DFT results

2H-aluminum nitride, Cr at the Al position (Cr_Al), charge -2, spin 5/2, about C3v symmetry, nucleus: Al with 4 N at 1.88 to 1.89 Å, 5.1 Å from the atom with the most spin; PBEsol on HSE06 geometries (remark: the isotropic part lacks core polarization); isotropic hyperfine parameter a for ²⁷Al: 3.19 MHz; ²⁷Al anisotropic hyperfine constant b (A∥ = a + 2b): 0.28 MHz
α-Al2O3 [R-3c], Cd on Al's site, charge +1, spin 1, about C3 symmetry, nucleus: Al with 6 O at 1.84 to 2.01 Å, 2.01 Å from the atom with the most spin; r2SCAN on HSE06 geometries (remark: the isotropic part lacks core polarization); isotropic hyperfine parameter a for ²⁷Al: -5.89 MHz; ²⁷Al anisotropic hyperfine constant b (A∥ = a + 2b): 0.17 MHz